| Compound | Symmetry | Method | Result | observed |
|---|---|---|---|---|
| Bi2GeS4 | R3m | r²SCAN+rVV10 | ρ 5.96 g/cc; energy relative to the most stable decomposition products 93 meV/atom; E_coh per atom 3.38 eV/atom | - |
| ZrMnAl | Amm2 | r²SCAN+rVV10 | ρ 5.60 g/cc; energy relative to the most stable decomposition products 30 meV/atom; E_coh per atom 4.81 eV/atom; density of states at the Fermi energy 0.56 per eV per atom | - |
| KAgCd | Imm2 | r2SCAN | ρ 5.03 g/cc; energy relative to the most stable decomposition products 41 meV/atom; E_coh per atom 1.62 eV/atom; density of states at the Fermi energy 0.36 per eV per atom | - |
| A15 Nb3Ge | - | r2SCAN | ρ 8.56 g/cc; energy relative to the most stable decomposition products 50 meV/atom; E_coh per atom 6.13 eV/atom; density of states at the Fermi energy 1.34 per eV per atom | density = 8.47 g/cm³ (β-W type, X-ray density) |